crystal & case & functional & remark & initial-state Zn 1s core-level shift (CLS) from the mean Zn binding energy in the defect-free film [eV] & initial-state Zn 1s core-level shift (CLS) from the same atom's binding energy in the pristine structure [eV] \\
\hline
amorphous-phase InGaZnO$_4$ & Zn atom (bonded to 4 O; 2.52 Å from the defect) at an O vacancy holding two H (charge +2; as one H on metal and a hydroxyl; the missing O was bonded to 3 In and 1 Ga; nearest metals In at 2.1 Å, In at 2.2 Å, Ga at 2.3 Å, In at 2.4 Å and Ga at 3.4 Å) & r2SCAN meta-GGA & not checked against measurements; a learned potential made the glass; without the cell's charged background, about 0.2 eV higher per unit of positive charge; with the core hole its sign may differ & -0.07 & -0.19 \\